{"compound": "LiAg2VS4", "space_group": "I-4", "method": "r²SCAN+rVV10", "E_form [eV atom⁻¹]": -0.72}
{"compound": "orthorhombic SiS2", "method": "HSE06 hybrid DFT", "theoretical band gap [eV]": 3.87}
{"compound": "CaAc2ZrTe6", "space_group": "P2_1/c, No. 14", "system": "(110) surface", "method": "r²SCAN+rVV10", "γ_surf [J/m^2]": 0.60}
{"compound": "CrTi5N6", "space_group": "C2/m, No. 12", "method": "r2SCAN meta-GGA", "theoretical band gap [eV]": 0.00}
{"compound": "Sc2Hf3ZrC4N2", "space_group": "Pmma, No. 51", "method": "r2SCAN meta-GGA", "average volume per atom [Å³ per atom]": 12.3}
{"compound": "BeMo2N4", "space_group": "P6_3/mmc, No. 194", "system": "(20-23) surface", "method": "r2SCAN meta-GGA", "γ_surf [J/m^2]": 0.29}
{"compound": "Ca7ZnMn8Te8O48", "space_group": "P312, No. 149", "method": "r²SCAN+U", "bulk modulus K [GPa]": 119}
{"compound": "BiGeTaO6", "space_group": "P312, No. 149", "method": "r2SCAN meta-GGA", "clamped-ion permittivity ε∞ computed with the r2SCAN functional": 5.09}
{"compound": "Tl2Ca11Ge17O48", "space_group": "P1, No. 1", "method": "HSE06 hybrid DFT", "ρ_calc [g/cm³]": 5.14}
{"compound": "AgTh2V3O12", "space_group": "I4_1/amd, No. 141", "method": "r2SCAN meta-GGA", "theoretical band gap [eV]": 1.66}
{"compound": "TaW2Pd", "space_group": "P4/nmm, No. 129", "method": "r²SCAN, Reuss's bound at 300 K", "BR (300 K, r2SCAN) [GPa]": 254.9}
{"compound": "NbNi6IrPt3ZnAl8", "space_group": "Imm2", "method": "DFT (PBEsol)", "G [GPa]": 77, "elastic modulus (E) [GPa]": 204}